First-principles data

Formula	Space group	Case	Method	Remark	Substitutional energy [eV]
BaIn2O4	I41/amd	F substituting for O, 1 in 16	mBEEF	doubtful: it includes the strain energy of another functional's geometry	-0.18
trigonal K3ZrNb2O9	P-3m1	tantalum substituting for niobium (TaNb), 1 in every 6 substituted	PET-OMAD-S (machine-learned potential)	-	-0.77
cubic V3Al2C	P4_132	cadmium substituting for aluminum (Cd_Al), 1 in every 8 substituted	LDA	doubtful: it includes the strain energy of another functional's geometry	1.18
SrRu2IrGa4	R-3m	Ni substituting for Ir, 1 in 4	PET-OMat-S (machine-learned potential)	-	0.01
cubic tantalum metal (Ta)	Im-3m	substitutional hafnium dopant (HfTa), 1 in every 32 substituted	r2SCAN	-	0.41
tetragonal V2Ir3Al	P4/mmm	gallium substituting for aluminum (Ga_Al), 1 in every 4 substituted	r²SCAN+SOC	-	1.05
rhombohedral In3Bi3S8	R-3m	zinc substituting for indium (ZnIn) (6-fold site), 1 in every 6 substituted	WC	doubtful: it includes the strain energy of another functional's geometry	-0.08
orthorhombic InGa3P2As2	Amm2	sulfur substituting for arsenic (SAs), 1 in every 8 substituted	PET-OMat-S (machine-learned potential)	-	-0.29
monoclinic Zr5Ru	C2/m	titanium substituting for zirconium (TiZr) (13-fold site), 1 in every 30 substituted	PET-MAD-S 1.6 (machine-learned potential)	-	0.19
Cu2HgSiS2Te2	C2	Pb substituting for Cu, 1 in 8	MS0	doubtful: it includes the strain energy of another functional's geometry	1.00
tetragonal TiCuAl	I4mm	silver substituting for copper (AgCu), 1 in every 9 substituted	optB88-vdW	doubtful: it includes the strain energy of another functional's geometry	0.57
triclinic WMo3Se3Te5	P1	antimony substituting for tellurium (SbTe) (site 2 of 5), 1 in every 10 substituted	PBEsol	doubtful: it includes the strain energy of another functional's geometry	1.04
cristobalite-type PNO	I2_12_12_1	antimony substituting for phosphorus (SbP), 1 in every 12 substituted	r²SCAN+D3(BJ)	doubtful: it includes the strain energy of another functional's geometry	4.04
tetragonal YC2	I4/mmm	P substituting for C, 1 in 16	OFR2	doubtful: it includes the strain energy of another functional's geometry	0.57
trigonal ZrRh3Zn2	P-3m1	hafnium substituting for zirconium (HfZr), 1 in every 6 substituted	PBEsol	-	-0.21
GeTe2	I-4	Ga substituting for Ge, 1 in 10	r2SCAN	doubtful: it includes the strain energy of another functional's geometry	-0.46
chalcopyrite zinc germanium diarsenide	-	bismuth substituting for germanium (BiGe), 1 in every 8 substituted	HSE06	doubtful: it includes the strain energy of another functional's geometry	1.52
Ti2V2GeSi	P4mm	W substituting for V, 1 in 8	MS1	doubtful: it includes the strain energy of another functional's geometry	0.53
trigonal Sc3Pt3CuGe2	P31m	zirconium substituting for scandium (ZrSc), 1 in every 9 substituted	PET-OMAD-S (machine-learned potential)	-	0.18
triclinic Bi4Ta2O11	P-1	cadmium substituting for bismuth (CdBi) (site 3 of 4), 1 in every 8 substituted	r2SCAN	-	0.84
triclinic Hf3Te	P1	phosphorus substituting for tellurium (PTe), 1 in every 8 substituted	r2SCAN	-	-1.65
clinopyroxene magnesium metagermanate	-	scandium substituting for magnesium (ScMg) (site 2 of 2), 1 in every 8 substituted	r2SCAN	doubtful	-0.20
tetragonal YIrAl4Si2	P4/mmm	germanium substituting for aluminum (GeAl), 1 in every 16 substituted	OFR2	doubtful: it includes the strain energy of another functional's geometry	0.98
KCd2Zn2As3	R-3m	P substituting for As (4-fold site), 1 in 12	HSE06	-	0.09
monoclinic Ag2HgGeSe2Te2	C2	copper substituting for mercury (CuHg), 1 in every 4 substituted	HSE06	-	0.65
trigonal MgZn3Se3Te	P3m1	bismuth substituting for tellurium (BiTe), 1 in every 4 substituted	GAM	doubtful: it includes the strain energy of another functional's geometry	1.92
Y8Ge5Te	I-4	Sb substituting for Ge (site 1 of 2), 1 in 10	PET-OMat-S (machine-learned potential)	-	-0.21
orthorhombic TaIr	Pmma	magnesium substituting for iridium (MgIr) (site 1 of 2), 1 in every 12 substituted	PBEsol	-	2.20
tetragonal Zn2SnSe4	I-4	lead substituting for tin (PbSn), 1 in every 5 substituted	HSE06	doubtful: it includes the strain energy of another functional's geometry	0.90
triclinic MgGaAlSe2Te2	P1	bromine substituting for selenium (BrSe) (site 1 of 2), 1 in every 10 substituted	HSE06	-	1.05
tetragonal Zr4RhGe	I422	hafnium substituting for zirconium (HfZr), 1 in every 16 substituted	MACE-MPA-0 (machine-learned potential)	-	0.05
HfGeO4	C2/c	Na substituting for Hf, 1 in 4	SevenNet-0 (machine-learned potential)	-	11.71